Calculated properties

## La3AuO(120) slab in Pnma
DFT (r2SCAN) results
work function φ: 2.57 eV

## SrNi2(AsO4)2 in R-3
r²SCAN+U results
theoretical density: 5.11 g/cc
energy relative to competing phases: 5 meV per atom

## chalcopyrite zinc tin diarsenide
a fit to the RPA's screening (on r²SCAN's bands) results
screening wave vector: 1.18 Å⁻¹

## GeAs2Te4 in R-3m, Va_Te defect
the study of a defect in DD-RSH-CAM (in r²SCAN+rVV10's lattice) results
depth of the deepest anion vacancy level from the nearest band edge (DD-RSH-CAM): 0.04 eV
DD-RSH-CAM donor transition level below the conduction band minimum: 0.04 eV